First-principles data

According to r²SCAN, an O atom (neighbours Ga at 1.78 Å (which has 3 O), Zn at 1.93 Å (4 O), Zn at 1.99 Å (4 O); 2.95 Å from the defect) at an O vacancy (charge +1; the missing O was bonded to 2 Ga and 1 Zn; nearest metals Ga at 1.7 Å, Ga at 1.7 Å, Zn at 2.2 Å, Zn at 2.7 Å and Zn at 3.6 Å) in amorphous Ga-Zn mixed oxide with a molar Ga-to-Zn ratio of 1:2 (remark: a learned potential made the glass; this form is never the stable one in HSE06) has a s-orbital spin population in the atom's PAW sphere of 0.002 electrons and a p spin population ρ_p inside the atom's PAW sphere of 0.059 electrons.
At the PBEsol ΔSCF on r2SCAN geometries level, a substitutional Zr impurity at the Ga site (Zr(Ga)) in gallium monoarsenide (charge +1, atom: Ga with 4 As at 2.44 to 2.48 Å, 4.1 Å from the defect) (remark: such values missed their lab check, which had only other elements; one k-point can split like atoms by about 0.3 eV) shows a binding-energy shift of the Ga 2p photoemission peak from its position in the defect-free material of 0.25 eV.
According to PBEsol + harmonic transition-state theory on rescaled r2SCAN geometries and vibrations, Cl hopping between interstitial positions in IrAl in Pm-3m, #221 (in 1 bar HCl + 1 bar H2, dilute limit assumed, compound phases excluded) (remark: not checked against measurements; the real crystal is probably full of vacancies, unlike this ideal one; the small cell strains the interstitial, raising its energy; the small cell strains the saddle, raising its energy) has a log10 P (permeability in atoms/m/s, T = 100 °C) of -109.0, a log10 P (permeability in atoms/m/s, T = 400 °C) of -52.7 and a log10 P (permeability in atoms/m/s, T = 800 °C) of -26.6.
At the r²SCAN level, Ni segregant at the Ti-terminated Ir(111)/TiN(111) coincidence interface (one impurity atom per 1.02 nm², near-coincidence match of 16:13 surface cells, in-plane rotation 13.9°, misfit accommodated by straining TiN 0.8% and 0.8%) (remark: not checked against measurements; an idealized interface, with no sites tried inside the TiN) shows a segregation energy at the preferred site with respect to the substitutional position in bulk Ir (negative = exothermic) of -0.25 eV.
According to r2SCAN+rVV10, the reaction MoO2(acac)2 → C10H13MoO6* + H* (by C-H scission; MoO2(acac)2 = bis(acetylacetonato)dioxomolybdenum) at a full inhibitor layer of acetic acid (bound by AcOH → C2H3O* + O* + ½ H2; 3.9 per nm²) on Mo(110) (clean surface) (in-plane cell area 1.54 nm²) has a QTAIM charge of the reacting Mo atom at the transition state of 0.68 e, a QTAIM charge of the reacting C atom at the transition state of -0.20 e and a QTAIM charge of the reacting H atom at the transition state of -0.15 e.
According to RPBE//rev-vdW-DF2, AlHCl(a) → AlCl(a) + H(a) on the Co(0001) facet (remark: the saddle is mainly another motion than the bond's breaking) has an E_a from the adsorbed reactant of 0.02 eV.
At the ωB97M-V/SMD//B3LYP-D4 level, hydrolytic cleavage of the indium–phosphorus bond of the InP model compound In(OH)2(H2O)-PH2 by H2O in an aqueous medium (no further explicit waters, etchant at 1 mol/L, hydrolysis) (remark: this method missed its lab check; a lower path may exist; the metal has fewer neighbors than in many solids, so may react far more easily than its film; the metal may hold too few waters; ωB97M-V's barriers on metals are below measured ones) shows an overall free-energy barrier ΔG‡ (25 °C, largest climb from the reactants or any earlier minimum) of 133.2 kJ/mol and a log10(k_Eyring/s⁻¹) per bond at 25 °C in pure water of -10.5.
According to r²SCAN, KHgAs in P63/mmc, #194 (geometry optimized at the r²SCAN level) (remark: without dispersion, so weakly bound layers or chains may lie too far apart; its Fermi surface is small, so slight doping could change this greatly; it has a gap, or nearly one, in some functional, so may be no metal) has a product of bulk resistivity and electron mean free path for current along a, with constant mean free path of 311 ×10⁻¹⁶ Ω m², a ρ₀λ product along c (constant mean free path approximation) of 5500 ×10⁻¹⁶ Ω m² and a resistivity scaling figure of merit ρλ (constant-λ approximation, from orientation-averaged σ) of 454 ×10⁻¹⁶ Ω m².
According to r2SCAN+rVV10, interstitial H at the coincidence interface of B20 CoSi(001) with two sheets of graphene (most stable site, one solute atom per 0.77 nm², matched at 4:15 surface cells, rotated by 15°, graphene strained by 0.8% and -3%) (remark: an idealized interface, with no sites tried inside the graphene; may not be fully relaxed; the host has moments that may be an artifact; the interface was relaxed in a higher electronic state) has a distance from the H solute to the nearest Co atom of 1.59 angstrom, a distance from the H solute to the nearest Si atom of 1.68 angstrom, a Q_Bader(H solute) of -0.54 e, a Hirshfeld magnetic moment of the H solute of 0.01 μB and a V_Voronoi of the H solute of 11.9 Å3.
At the HSE06 on r2SCAN geometries level, an O atom (bonded to 2 In, 1 Ga and 1 Zn; 3.39 Å from the defect) at an O vacancy (charge 0; the missing O was bonded to 3 In and 1 Ga; nearest metals In at 1.6 Å, In at 2.2 Å, In at 2.5 Å, Ga at 2.6 Å and Zn at 3.4 Å) in low-density a-InGaZnO4 (ρ = 4.75 g/cm³) (remark: such values missed their lab check; a learned potential made the glass) shows a nuclear quadrupole coupling constant C_Q of ¹⁷O of -3.32 MHz.
According to r2SCAN+rVV10, CH2 on bare CoSi2(111) terminated by a Si-Co-Si trilayer (intact molecule, surface coverage 0.91 nm^-2) has an adsorbate net charge from Bader analysis of -0.90 e, an adsorbate-induced work function change of -0.20 eV and an adsorbate magnetic moment, Hirshfeld spin analysis, magnitude of 0.00 μB.
At the PBE0-D3(BJ)//ωB97X-D3(BJ) level, an intermediate of the gas-phase ligand exchange MoH2Cp2 + AlCl3 → MoH2CpCl + AlCpCl2 (singlet, both breaking and forming bonds present) (remark: not checked against measurements) shows a H_rel (298 K, separated reactants as zero) of 19.9 kJ/mol.
At the r²SCAN level, Al3Sc (L12, Cu3Au structure type), Σ5 (210)[001] symmetric tilt GB, P on Sc site (solute at the most compressed Sc site of the GB, 1 atom per 1.12 nm²) (remark: not checked against measurements; the solute relaxes over 1 Å off that site) shows an energy of the segregated solute minus that of the solute on a substitutional site in bulk Al3Sc of -1.46 eV.
According to B2GP-PLYP-D3(BJ)//ωB97X-D3(BJ), the gas-phase dissociative ionization e⁻ + Me2NNH2 → (CH3)2NNH⁺ + H + 2 e⁻ (parent molecule: 1,1-dimethylhydrazine) (remark: this method's mean absolute error is over its lab check's limit) has a thermodynamic threshold (T = 0 K) of 9.79 eV.
At the transition-state theory on HSE06-D3(BJ)//r2SCAN+rVV10 level, tetrakis(dimethylamido)molybdenum adsorbed on a full inhibitor layer of acetic acid (bound by AcOH + NH2* → C2H3O2* + NH3; 4.3 per nm²) on a-Si3N4 with 4.3 NH2/nm² and 4.3 NH/nm² (in-plane cell area 1.16 nm²) (remark: not checked against measurements; one patch of a glass that a learned potential made; the slab has a lower form; with estimated vibrations) shows an Arrhenius desorption activation energy of the intact molecule at 250 °C of 0.63 eV, a decadic logarithm of the molecular desorption rate constant in s⁻¹ at 150 °C of 11.2 and a decadic logarithm of the molecular desorption rate constant in s⁻¹ at 250 °C of 12.6.
According to r²SCAN, a C interstitial (C(i)) in β-gallium sesquioxide in C2/m, #12 (spin magnetic moments of 0 and 1 μB in charge states +4 and +3, respectively) (remark: one charge is never the lowest (negative U); from an extrapolated curve; such barriers missed their lab check, and real ones can be far lower) has a classical activation energy for electron capture at charge +4, from the CC diagram of 0.05 eV and an electron capture barrier from Marcus theory (initial charge state +4) of 0.06 eV.
At the r2SCAN-D4//ωB97X-D3(BJ) level, the gas-phase dissociation SiMe(NMe2)2 → SiMe(NMe2) + NMe2 (remark: not checked against measurements) shows a BDE(0 K) of 2.26 eV.
According to ωB97M-V/C-PCM//B3LYP-D4, the reaction of HF with Ga(OH)2(H2O)–NHGa(OH)2(H2O) (model compound for GaN) that cleaves the Ga–N linkage in aqueous solution (3 additional explicit water molecules, 1 M etchant, pathway in which the metal first binds the incoming group) (remark: this method missed its lab check; the metal has fewer neighbors than in many solids, so may react far more easily than its film; the metal may hold too few waters; ωB97M-V's barriers on metals are below measured ones; forms with a further bridge, which can be much lower, were left out) has an overall free-energy barrier ΔG‡ (25 °C, largest climb from the reactants or any earlier minimum) of 36.1 kJ/mol and a lg(k/s⁻¹) per bond from Eyring theory at 25 °C and c(etchant) = 1 mol/L of 6.5.
According to r²SCAN, N on C's site next to a vacancy of C in C in Fd-3m (in its lowest form at each charge) has a (0/-) thermodynamic transition level above the valence band edge of 2.14 eV, a pressure coefficient of the (0/-1) charge transition level with respect to the valence band edge of -1 meV/GPa and a pressure coefficient of the (0/-1) transition level relative to the conduction band, as depth below the CBM of 6 meV/GPa.
At the GGA-PBEsol level, a single Cu atom adsorbed on the (20-1) surface (Al/Cu termination) of C2/m-structured CuAl (surface atoms displaced to the most stable 1×1 structure found, β = 125° setting) (remark: the same calculation in r2SCAN missed its lab check on pure metals' adatoms; this form of the face wouldn't be stable in equilibrium) shows an energy barrier to migration parallel to [0-10] of 0.53 eV, an activation energy Q for [0-10] diffusion, formation plus migration, at exact stoichiometry and 300 °C of 1.30 eV, a hopping barrier across [0-10] of 1.30 eV and an effective diffusion barrier across [0-10], formation energy plus migration barrier, stoichiometric crystal at 300 °C of 2.06 eV.
At the B2GP-PLYP-D3(BJ)//ωB97X-D3(BJ) level, dissociative electron ionisation of an isolated ZnH(SiH3) molecule into Zn(SiH3)⁺, atomic hydrogen and 2 outgoing electrons (remark: not checked against measurements) shows a thermodynamic threshold (T = 0 K) of 9.90 eV.
At the r2SCAN+rVV10 level, the reaction Si-CH3 + CH3OH → Si-OCH3 + CH4 of one molecule with one Si-CH3 bond in hydrogenated amorphous silicon carbonitride (SiCN:H) with 39% H (modelled as Si36N22C28H54) (at one 1.87 Å bond picked as typical, with the attacked Si bonded to 1 N and 3 C, and the leaving C to 3 H and 1 Si at angles of 111°, 111° and 112° to the bond) (remark: barely checked against measurements; the glass is a bond-switching model; probably about 0.2 eV too low, to judge by coupled cluster on molecules) shows an energy of the activated complex relative to the free gas and the bare glass of 1.78 eV and a barrier height from the molecule's lowest-energy configuration adjacent to the bond of 2.40 eV.
According to rev-vdW-DF2, the reaction N2O* → N2* + O* on Ir(111) (remark: not checked against measurements) has a surface reaction energy ΔE, each adsorbate in its own cell of -2.32 eV.
According to LAK ΔSCF on r2SCAN geometries, a hydroxyl's O at interstitial H (charge -1; with two electrons trapped on metals) in amorphous Ga-Zn oxide (Ga:Zn = 1:5) (remark: a learned potential made the glass; some sites may ionize in a larger cell; most sites include a lasting rearrangement of the glass; most sites are probably less stable than at charge +1) has an O 1s binding energy shift scatter (1σ, 8 sites) of 0.53 eV.
At the ωB97M-V/C-PCM//B3LYP-D4 level, the conversion of Y(OH)2(OYCl2(H2O))(H2O) into YFCl2(H2O) and Y(OH)3(H2O) by reaction with HF in water (undissociated solutes at 1 mol L⁻¹ in pure water, no explicit solvent molecules) (remark: checked against only a few measurements) shows a reaction free energy at 25 °C of -10.0 kJ/mol.
According to GGA-PBEsol, the P–vacancy pair moving on the N sublattice in titanium(III) nitride (path: the lowest for long-range travel) (remark: not checked against measurements) has a migration barrier E_m of 3.55 eV.
At the r2SCAN-D4//ωB97X-D3(BJ) level, gaseous AlFCl2 (name: dichlorofluoroaluminium) (remark: not checked against measurements) shows a VEA of 0.18 eV, an EA_ad of 1.35 eV and an anion vertical detachment energy of 2.57 eV.
According to HSE06 (partly with r2SCAN force constants) + T-matrix and Boltzmann transport, a substitutional Sn impurity at the Ga site (Sn(Ga)) in gallium mononitride (net charge +1 per defect, number density 1 x 10^20/cm^3, scattering by free charge carriers excluded) (remark: the same calculation in r2SCAN missed its lab check on dopants that give free carriers; the defect's scattering is probably a little low) has an average inverse relaxation time for phonon-defect scattering at 1 THz of 0.029 ns⁻¹, an average inverse relaxation time for phonon-defect scattering at 1.5 THz of 0.17 ns⁻¹, an average inverse relaxation time for phonon-defect scattering at 2 THz of 0.67 ns⁻¹, an average inverse relaxation time for phonon-defect scattering at 3 THz of 7.3 ns⁻¹, an average inverse relaxation time for phonon-defect scattering at 4 THz of 64 ns⁻¹ and an average inverse relaxation time for phonon-defect scattering at 6 THz of 25 ns⁻¹.
At the HSE06 on r2SCAN geometries level, Si3Ge (P-4m2) with Te on 12.5% of the Ge sites (1.5×10²¹ cm⁻³) (ordered alloy, periodic array of neutral dopants, at the undoped r2SCAN lattice, no spin-orbit coupling) (remark: not checked against measurements; the sampled k-points may miss some valleys) shows an E_F − E_CBM of the pure host at equal electron concentration with a homogeneous compensating background charge of 0.746 eV.
At the r2SCAN+rVV10 level, the etch step (*Si)3Si(OH) + HCl(g) → (*Si)3SiCl + H2O(g) (HCl replacing OH) on Si(111):OH (one OH bound to each first-layer Si) (A_cell = 1.15 nm²) (remark: this method missed its lab check on barriers; a higher saddle may lie on the way; a lower path may exist; the saddle covers only a later part of the step; the saddle covers only part of the step) shows an energy barrier for the back reaction from the adsorbed product complex of 0.48 eV.
According to ωB97X-D3(BJ), the gas-phase protolysis SiCl(CH3)3 + HI → SiI(CH3)3 + HCl has a R_Si–Cl (reacting bond in reactant 1) of 2.08 angstrom, a Mayer bond order of the reacting Si-Cl bond in the first reactant of 1.09, an atomic charge of Si in the first reactant from Hirshfeld population analysis of 0.39 e, a bond distance d(H–I) (reactant 2, reacting bond) of 1.61 angstrom and a Mayer's bond order for the reacting hydrogen-iodine bond in the second-listed reactant of 0.99.
At the B2GP-PLYP-D3(BJ)//ωB97X-D3(BJ) level, the electron-induced loss of a singly charged oxygen cation from gas-phase ZrOBr2 leaving neutral ZrBr2 and 2 free electrons (remark: not checked against measurements) shows a thermodynamic threshold (T = 0 K) of 21.36 eV.